First-principles data

tetragonal Ir2CoSn7 (space group I4/mmm, tetragonal) by DFT (PBE) -> largest single-site spin moment (m_max) 0.000 μB
MgCu2-type DyAl2 by CHGNet 0.3.0 (machine-learned potential) -> V/N 20.3 Å³/atom